DFT-PBEsol run on polar orthorhombic HfO2 (space group Pca2_1) with 3.12% of the cations replaced by La and 3.12% by Nb, at zero stress, one Hf30LaNbO64 SQS realization, spatially uniform switching, roles of polar and spacer layers exchanged (remark: the same calculation in r2SCAN+rVV10 missed its lab check; another path to the same state is lower; real films switch at far lower fields) finished: intrinsic coercive field from the path's steepest slope (forward) = 13.9 MV/cm, intrinsic coercive field from the path's steepest slope (backward) = 14.9 MV/cm
DFT-r2SCAN run on alpha-quartz GeO2 (P3121), silicon interstitial defect (Si(i)) (remark: this charge state isn't settled) finished: distance from the Si atom to its nearest neighbour, O (charge 0) = 1.61 Å
rev-vdW-DF2//r²SCAN+rVV10 run on Zr(NEtMe)4 adsorbed on α-quartz SiO2(0001) with 9.7 geminal silanols per nm², coverage 0.70 per nm², reacted: ZrC12H33N4 (with H from the surface, on O), 1 C-H bond opened and 1 N-H bond formed (remark: the same calculation in r2SCAN+rVV10 missed its lab check; other products may be lower) finished: reactive adsorption energy from the gas (negative if exothermic) = -1.80 eV
r²SCAN-D4//ωB97X-D3(BJ) run on gas-phase dissociative ionization e⁻ + MgCl(NEt2) → Mg(NEt2)⁺ (rearranged) + Cl + 2 e⁻ (remark: not checked against measurements) finished: thermochemical threshold energy at 0 K = 11.47 eV
DFT-PBEsol run on a single Cu adatom on Cu(100) with Co in a quarter of its top layer (remark: the added element's arrangement is assumed) finished: distance to the nearest Cu atom (at the easiest hop's saddle) = 2.27 Å, height above the clean surface's outermost atom (at the easiest hop's saddle) = 1.79 Å, Bader charge (at the easiest hop's saddle) = 0.02 e, magnitude of its Hirshfeld spin moment (at the easiest hop's saddle) = 0.00 μB
DFT-r2SCAN run on low-density amorphous structure of InGaZnO4 at 5.53 grams per cubic centimetre, In atom (with a share of the trapped electrons; neighbours O at 2.12, 2.13 and 2.13 Å; nearest metal Zn at 2.58 Å; 3.79 Å from the defect) at an O vacancy holding one H (charge -1; as H on metal; the missing O was bonded to 1 Ga and 2 Zn; nearest metals Zn at 1.8 Å, Zn at 2.5 Å, Ga at 2.7 Å, Zn at 3.4 Å and Ga at 3.8 Å) (remark: not checked against measurements; a learned potential made the glass; metals trap two of the electrons, and in HSE06 such forms are almost never as stable as charge +1; without the cell's charged background, about 0.2 eV higher per unit of positive charge; with the core hole its sign may differ) finished: initial-state In 1s binding-energy shift (relative to its element's mean in the defect-free film) = -0.08 eV, initial-state In 1s binding-energy shift (relative to the same atom without the defect) = 0.06 eV
r²SCAN-D4/SMD//B3LYP-D4 with 12 explicit outer waters run on ionization equilibrium [Au(H2O)2]⁺ ⇌ H⁺ + [Au(OH)(H2O)] in aqueous media (remark: the same calculation in ωB97M-V/SMD missed its lab check; the method's mean absolute error on like measurements is 2.6 log units) finished: pKa at 25 °C = 2.5
ωB97M-V//ωB97X-D3(BJ) run on gaseous SrMe2, name: dimethylstrontium finished: change in the cation's energy on relaxing from the neutral's geometry = -0.51 eV, change in the anion's energy on relaxing from the neutral's geometry = -0.05 eV
optB88-vdW//rev-vdW-DF2 run on O elimination from cyclo[C(CH2CH3)(O)CHCHCHCH]* to give (EtCp)* + O* on Ni(111) (remark: not checked against measurements) finished: reaction energy (each species adsorbed separately) = -0.98 eV
rev-vdW-DF2 run on hydroxylated alpha-Al2O3 (0001) carrying 15.3 × 10¹⁴ bridging OH/cm², band of the bend of OH bonded to two Al and Mo (2 modes per cell) at the reacting site after the step O-H* + O-MoF5* → (O)2MoF4* + HF (earlier: MoF6 binds at O-H and loses F as HF), 1.4 nm² supercell (remark: such values missed their lab check in r2SCAN+rVV10; the product may have lower forms; less sure, as it couples to atoms that were held) finished: harmonic wavenumber (intensity-weighted mean) = 674 cm-1
LAK on r²SCAN geometries run on amorphous In-Ga-Zn-O (In:Ga:Zn = 2:1:2), O atom (bonded to 4 Zn at 1.87 to 2.15 Å), defect-free, melt-quenched sample 2 (remark: such values missed their lab check; a learned potential made the glass) finished: quadrupole coupling C_Q of ¹⁷O = -1.98 MHz
harmonic transition-state theory on optB88-vdW//rev-vdW-DF2 run on CH3Cl* → CH3* + Cl* on the Al-terminated Al3Ti(110) surface (remark: the same calculation in rev-vdW-DF2 missed its lab check on barriers) finished: log10 of the forward rate constant in s⁻¹ (200 °C) = 5.7, log10 of the forward rate constant in s⁻¹ (300 °C) = 6.9, log10 of the forward rate constant in s⁻¹ (400 °C) = 7.7, log10 of the backward rate constant in s⁻¹ (300 °C, per site at unit coverages) = -6.6, log10 of the reaction probability per collision from the gas (300 °C) = -4.8
dielectric-dependent range-separated hybrid r²SCAN run on Co_W-V_Se defect pair in a free-standing 2H-WSe2 monolayer finished: most stable charge with Fermi level in mid gap = 0.00 e, highest stable charge = 1 e, lowest stable charge = -2 e
r²SCAN+SOC + Boltzmann transport run on θ-TaN (P-6m2) (remark: the same calculation in r2SCAN missed its lab check) finished: phonon-limited resistivity at 373 K (along a) = 43.3 μΩ cm, phonon-limited resistivity at 373 K (along c) = 43.2 μΩ cm, phonon-limited resistivity at 373 K (averaged over directions) = 43.3 μΩ cm
rev-vdW-DF2 run on Mo(PF3)6 adsorbed on Mo(110) precovered with 4.6 N per nm², 1.75 nm² cell (remark: the search may have missed a lower arrangement of the layer) finished: longest Mo-P bond length within the adsorbate = 2.38 Å, longest F-P bond length within the adsorbate = 1.58 Å
DFT-r2SCAN run on Al3Sc (Pm-3m), B at a vacancy trap on the Sc sublattice, B with 4 Al and 1 Sc neighbors finished: Bader charge of B = -3.06 e, Bader volume of B = 23.3 Å³
r²SCAN on r²SCAN+rVV10 geometries run on a free-standing (110) film of 6 cation layers cut from tetragonal (P42/nmc) HfO2, indexed on a 3.6 × 3.6 × 5.2 Å cell, with 1 NH3 taken up on each face per 26 Å² cell (remark: not checked against measurements; the film left that phase as it relaxed, and what it became depends on the search) finished: excess energy per surface area (mean of both faces, relative to the crystal and free NH3 at 0 K) = 0.406 J/m², energy relative to the bulk monoclinic (P21/c) phase and free NH3 at 0 K = 257.3 meV per cation
r²SCAN + Boltzmann transport with electron-phonon scattering run on Pd2Si (P-62m) (remark: this method missed its lab check on Hall coefficients for a constant mean free path; the phonons aren't converged) finished: ordinary weak-field Hall coefficient at 295 K (negative if electron-like) (field along a) = 0.910 ×10⁻¹⁰ m³/C, ordinary weak-field Hall coefficient at 295 K (negative if electron-like) (field along c) = -7.70 ×10⁻¹⁰ m³/C, ordinary weak-field Hall coefficient at 295 K (negative if electron-like) (averaged over directions) = -1.96 ×10⁻¹⁰ m³/C, phonon-limited Hall mobility at 295 K (from the means over directions) = 8.9 cm²/(V s)
ωB97M-V/SMD//B3LYP-D4 with 12 explicit outer waters run on aqueous half-reaction [Co(OH)4(H2O)2]⁻ + e⁻ ⇌ [Co(OH)4]²⁻ + 2 H2O (remark: the method's mean absolute error on like measurements is 0.19 V) finished: standard reduction potential vs SHE = 0.64 V
harmonic transition-state theory on rev-vdW-DF2 run on SiCl2I(ads) → SiClI(ads) + Cl(ads) on tetragonal MoSi2(110) (Mo/Si termination) (remark: this method missed its lab check on barriers) finished: log10 of the forward rate constant in s⁻¹ (200 °C) = 11.8, log10 of the forward rate constant in s⁻¹ (300 °C) = 12.0, log10 of the forward rate constant in s⁻¹ (400 °C) = 12.1, log10 of the backward rate constant in s⁻¹ (300 °C, per site at unit coverages) = 11.9
HSE06-D3(BJ)//r²SCAN+rVV10 run on Cu2O(100) with 5.6 bridging OH per 100 Å² (model for the native oxide on copper), reaction O-H* + Ru(cymene)(chd) → O-Ru(cymene)(chd·H)* (Ru(cymene)(chd) = (1,3-cyclohexadiene)(p-cymene)ruthenium), 1.43 nm² surface unit cell (remark: r2SCAN+rVV10 missed its lab check on barriers; a lower path may exist; crowded by its periodic images) finished: activation barrier (from the adsorbed state) = 1.68 eV
PBE0-D3(BJ)//ωB97X-D3(BJ) run on gas-phase ion-pair formation e⁻ + ZnMe(SH) → ZnMe⁺ + SH⁻ + e⁻ (remark: not checked against measurements) finished: thermochemical threshold energy at 0 K = 8.76 eV
ωB97X-D3(BJ) run on gaseous AlMeBr2, name: dibromo(methyl)aluminium finished: zero-point energy = 1.044 eV, lowest harmonic wavenumber = 34 cm-1, highest harmonic wavenumber = 3156 cm-1
ωB97M-V//ωB97X-D3(BJ) run on intermediate of the gas-phase silylation Ir(MeCp)(cod) + SiH4 → Ir(SiH3)(cod) + MeCpH, singlet, whose only reacting bonds are the old Ir-C and the new Ir-Si; MeCpH: 1-methylcyclopentadiene, cod: 1,5-cyclooctadiene (remark: not checked against measurements) finished: enthalpy at 298 K relative to the separated reactants = 47.1 kJ/mol